Simulation summary

Hf2Ti3Si4 (P2_1/c) by PET-OMat-S (machine-learned potential) → bulk modulus B 147 GPa